Calculated properties

## Al2TeO6 (space group P-31m, no. 162), -3% biaxial strain parallel to (11-20)
HLE16 results
hole mass (harmonic mean over directions): 1.107 m_e

## FePt2Zn (space group P4/mmm, no. 123), -1.2% biaxial strain parallel to (001)
r²SCAN results
density of states within about 0.2 eV of the Fermi level: 0.396 states/eV per atom
mean Fermi velocity: 6.686 10⁵ m/s
spin polarisation near the Fermi level: -38.91 %
largest spin moment on one atom: 3.264 μB
energy relative to the unstrained cell: 3.347 meV/atom
mean in-plane stress, positive in tension: -3.014 GPa